According to LAK, a neutral S antisite on the Ag site in silver chromium disulfide (AgCrS₂) (R3m) (28-atom supercell at -2% (0001) epitaxial strain) has a net spin moment of the cell of 20 μB and a largest spin moment on one atom of 2.956 μB.
At the DFT (LDA) level, Ba₄Se₃S₅ (P1) shows a density of 4.576 g/cm³, a mean distance to the nearest neighbour of 2.524 Å, a lattice constant a of 4.702 Å, a lattice constant b of 8.994 Å, a lattice constant c of 9.150 Å and a mean distance from Se to its nearest neighbour of 2.277 Å.
At the DFT (LDA) level, a L12 Ni₃Fe(111) slab (Pm-3m) (d_slab = 4.0 Å) (remark: doubtful) shows a spin polarisation near the Fermi level of -74.31 %.
According to hybrid DFT (HSE06), an InGaPAs(11-20) slab (R3m) (d_slab = 4.0 Å) has a calculated band gap of 2.40 eV.
According to DFT (LDA), a 2D slab of gallium(II) sulfide (GaS) (R3m) (2 ML) has an ionization potential of 6.12 eV. In the lab, GaS (P63/mmc) shows an ionisation energy of 6.5 eV.
According to DFT (LDA), a neutral As vacancy (site 1 of 2) in Mg₆As₂BiSb (C2) (supercell size: 30 atoms, reference: pure elements) (remark: doubtful: it includes the strain energy of another functional's geometry) has a defect formation energy of 3.23 eV.
According to PET-OMat-S (machine-learned potential), ZrTi₂ (P6/mmm) has an energy of formation of 0.03 eV per atom.
At the DFT-PBE level, the (110) surface of B2 RhAl (Pm-3m) (4.2 Å film) shows a work function of 4.76 eV.
According to DFT-PBE, MgZn₃O₄ (Pm-3m) has a density of 5.889 g/cm³, a mean distance to the nearest neighbour of 2.156 Å, a lattice constant a of 4.313 Å, a mean distance from Mg to its 6 nearest neighbours of 2.156 Å and a mean distance from Zn to its 6 nearest neighbours of 2.156 Å.
According to PET-MAD-S 1.6 (machine-learned potential), a neutral Zr antisite on the Ta site in ZrTaC₂ (P4/mmm) (supercell size: 32 atoms, reference: pure elements) has a defect formation energy of -0.91 eV.
At the r²SCAN+D3(BJ) level, Hf₂ZrSTe₄Se (Cm) shows a mean distance from Se to its 3 nearest neighbours of 2.667 Å and a mean distance from Te to its 3 nearest neighbours of 2.888 Å.
At the DFT-PBEsol level, scandium aluminate (ScAlO₃) (C2/m) (remark: doubtful: it includes the strain energy of another functional's geometry) shows an energy of formation of -3.29 eV per atom.
According to DFT (LDA), the (11-20) surface of In2GaAs3 (P3m1) (6.4 Å film) has a surface energy of 0.68 J/m².
According to DFT-PBE, a neutral Zr antisite on the Sb site in Zr₂Co₂PSb (R3m) (supercell size: 24 atoms, reference: pure elements) has a defect formation energy of 3.60 eV.
According to HSE06@PBE, K₂Sn₂O₃ (R-3m) has a calculated band gap of 1.49 eV.
According to DFT-PBEsol, RuAsN (Pmn2₁) has a lattice constant a of 2.826 Å, a lattice constant b of 5.572 Å, a lattice constant c of 4.688 Å, a density of 8.547 g/cm³, a mean distance to the nearest neighbour of 1.968 Å and a shortest distance between two atoms of 1.913 Å.